Calculated properties

Compound; Symmetry; Case; Theory; Remark; Result
a-Al2O3 functionalized with OH at 7.2 groups/nm²; -; "surface Al atom (bonded to 5 O, and to F of the adsorbate; 1.9 Å below the adsorbate-free surface's top heavy atom) beside intact adsorbed TiF4, at a coverage of 0.90/nm²"; r2SCAN on r2SCAN+rVV10 geometries; "one small patch, and a learned potential made the glass; the surface is metastable, as it has a lower form; partly dissociated, with a bond stretched by over 18%; a bond of the surface opens"; "Bader charge on Al in the ground state 2.52 e; Bader charge on core-ionised Al, counting the hole's positive charge 2.99 e"
wurtzite AlN; P63mc; C on N's site next to O on N's site, charge 0; r²SCAN; -; "net Bader charge of one aluminum atom located 1.2 Å from the centre of the defect 2.36 e; net Bader charge of one aluminum atom located 2.1 Å from the centre of the defect 2.37 e; ⟨q_Bader⟩ over 2 Al atoms at 2.5 Å from the defect centre 2.41 e; ⟨q_Bader⟩ over 2 Al atoms at 3.0 Å from the defect centre 2.37 e; net Bader charge of one aluminum atom located 3.3 Å from the centre of the defect 2.41 e; net Bader charge of one nitrogen atom located 3.4 Å from the centre of the defect -2.40 e"